Task: estimate the PBEsol result for Mg2SnCdS4 [#12].
Answer: mean atomic volume 20 Å³/atom

Q: What does SG4 give for Sr2SH2 [#164]?
A: The ε(0) is 10.

Q: What does WC give for ZnWO4 [#1] (remark: doubtful: it includes the strain energy of another functional's geometry)?
A: The energy per atom referenced to the P2/c atomic arrangement is 113.6 meV/atom.

Q: What does PBEsol give for Na4GaI5 [#12]?
A: The orientationally averaged effective hole mass (harmonic average) is 0.996 m0.

Q: What does rVV10 give for C42H24N16Te2 [#2]?
A: The formation energy per atom is 0.1 eV atom⁻¹.

Q: What does SevenNet-l3i5+D3(BJ) (machine-learned potential) give for C2N2S3 [#62] (remark: doubtful: it relaxed to a cell whose proportions differ from the given one's by over 8%)?
A: The bulk modulus is 10 GPa.

Q: What does LDA (VWN) give for YScTl2Se4 [P2/m] (remark: doubtful)?
A: The CBM effective mass is 1.05 m0.

Q: What does rMS-RPBEl give for InMnVF6 [#149] (uniaxially strained by -3.6% along [11-20], zero transverse strain)?
A: The calculated bandgap is 0.8 eV.

Q: What does optB88-vdW give for TiZrCN [#99]?
A: The density of states within about 0.2 eV of the Fermi energy is 0.267 states/eV per atom.

Task: estimate the r2SCAN result for MoIrRu3Ni3 [#115].
Answer: bulk modulus 291 GPa

Task: estimate the r2SCAN result for CuCrTe2 [#166].
Answer: bulk modulus 50 GPa

Task: estimate the HSE06 result for Pb3P2Se6 [#147].
Answer: calculated minimum vertical band gap 1.891 eV

Q: What does LAK give for LuSb2O4Cl [P4/mmm]?
A: The formation energy per atom is -2.3 eV atom⁻¹.

Task: estimate the r2SCAN+D3(BJ)-ATM+SOC result for C14H24Sn2 [C2/m] (remark: doubtful).
Answer: CBM effective mass 2.36 m0

Task: estimate the rev-vdW-DF2 result for SnW2O8 [#164].
Answer: CBM effective mass 2.04 m0

Q: What does SevenNet-l3i5 (machine-learned potential) give for W6InSn [#200]?
A: The polycrystalline longitudinal elastic wave velocity vl is 4.191 km/s, the polycrystalline shear wave velocity is 1.924 km/s and the Debye temperature ΘD from the average sound velocity is 250.8 K.